DFT results

With r²SCAN, we obtain for tetragonal AsZr2 in I4/mmm a volume of 20 Å³/atom.
With r²SCAN, we obtain for hexagonal GaGeSr in P-6m2 an interband ε2 (0.5 eV) of 2.5, an interband ε2 (0.75 eV) of 10, an interband ε2 (1 eV) of 20, an interband ε2 (1.25 eV) of 8.0, an interband ε2 (1.5 eV) of 7.4 and an interband ε2 (2 eV) of 7.8.
With r²SCAN, we obtain for hexagonal In3Ni2PtY3 in P-62m a volume of 21 Å³/atom.
With r²SCAN, we obtain for trigonal CaIrO6Pd in P-31c a net moment of 0.0 μB/atom.
Calculations on orthorhombic AlC2Nb4 in Cmcm with r²SCAN yield a unscreened plasma energy of free electrons of 3.39 eV, a least unscreened plasma energy over polarisations of 2.59 eV, a lowest plasmon of 21.48 eV, a sunlight absorbed by an opaque piece of 45 %, a daylight through a 10 nm film of 23 % and a width of hyperbolic range of 0.00 eV.
With r²SCAN+U+rVV10 shifted to the HSE06 gap, we obtain for trigonal Br2Fe2I6Ni in P-3 a calculated onset above band gap of 0.38 eV, an onset of direct absorption at 10 per μm of 2.28 eV, a direct absorption at 589 nm of 0.00 per μm and an efficiency of an ideal solar cell 0.5 μm thick by direct absorption of 15.0 %.
Calculations on Nowotny phase NNb5Si3 with r²SCAN yield a field gradient Vzz (Si) of 4.48 ×10²¹ V/m², a field gradient's asymmetry (Si) of 0.69, a field gradient Vzz (N) of -0.74 ×10²¹ V/m², a field gradient's asymmetry (N) of 0.00, a quadrupole coupling size (N) of 0.364 MHz and a highest NQR line (N) of 0.273 MHz.
With HSE, we obtain for tetragonal Ag2FeGeS4 in I-42m a calculated least direct gap of 2.17 eV.
Calculations on hexagonal AlAuC2Mn4 in P-6m2 with r²SCAN yield a mean Bader charge (Mn) of 0.78 e, a mean Bader charge (Au) of -0.64 e, a mean Bader charge (Al) of 0.30 e and a mean Bader charge (C) of -1.38 e.
Calculations on RaAc2F8 in C2/m with r²SCAN yield an electrons per atom (filled shells, Ac 6d) of 0.9, a band centre from the valence band top (filled shells, Ac 6d) of -1.86 eV, an electrons per atom (filled shells, Ac 5f) of 0.4, a band centre from the valence band top (filled shells, Ac 5f) of -1.32 eV, an electrons per atom (filled shells, F 2p) of 5.6 and a band centre from the valence band top (filled shells, F 2p) of -1.17 eV.
Calculations on cubic I2ORb6S in Fm-3m with r²SCAN with spin–orbit coupling yield a valence split off energy of 0.014 eV, a valence spin splitting of 0.00 meV, a valence spin splitting coefficient α of 0.00 eV Å, a conduction spin splitting of 0.00 meV and a conduction spin splitting coefficient α of 0.00 eV Å.
Calculations on tetragonal AgLa2Rh3Sb4 in P-4m2 with r²SCAN yield a unscreened plasma energy of free electrons of 3.79 eV, a least unscreened plasma energy over polarisations of 2.39 eV, a lowest plasmon of 14.68 eV, a sunlight absorbed by an opaque piece of 49 %, a daylight through a 10 nm film of 33 % and a width of hyperbolic range of 0.00 eV.